Simulation summary

compound, symmetry, system, theory, "r_min(B–Ga), charge state q = +1 [Å]", "r_min(B–As), charge state q = -1 [Å]"
luzonite Ga3AlAs4, "P-43m, #215", "point defect B_i, ordered alloy", DFT-HSE06, 1.96, 1.94